Computed values

| Compound | Symmetry | System | Theory | Result |
|---|---|---|---|---|
| tetragonal SrPt₂AlGe | No. 129 | - | r²SCAN | mass density 9.750 g/cm^3; mean distance to the closest neighbouring atom 2.696 angstrom; unit cell dimension a 4.313 angstrom; unit-cell parameter c 10.57 angstrom; mean Al-site bond distance (CN = 4) 2.554 angstrom |
| hexagonal YPdGa | No. 189 | (0001) in-plane biaxial strain of -0.8% | GGA-PBEsol | volume per atom 18.9 Å³ per atom |
| rhombohedral ZnAs₂Te | No. 160 | - | rev-vdW-DF2 | lowest zone-centre optic mode frequency (negative when imaginary) 48.50 cm-1 |
| triclinic C₄H₄Cl₂ | No. 2 | pressure: 4.5 GPa | evGW@r²SCAN | calculated band gap 4.88 eV |